r2SCAN molecular dynamics gives one impact of a neutral 50 eV Ar atom on β-Si3N4 (0001) face with 6.0 NH2/nm² plus 6.0 NH/nm², after 6.0/nm² of the NH2 were swapped for Cl (incident along the normal, on a line that passes 0.08 Å from H 0.7 Å above the top and 0.49 Å from N 0.1 Å below the top, slab at 0 K) (remark: not checked against measurements; one trajectory, not a mean) a final translational energy E_f of scattered Ar of 4.40 eV, an Ar energy retention on reflection of 8.8 %, a kinetic energy of the H ejected from the front of 4.34 eV, an exit angle of the H ejected from the front (from the normal) of 8 degrees, an angle of emergence of the backscattered Ar from the normal of 6 ° and an Ar scattering angle on reflection (0 = undeflected) of 174 °.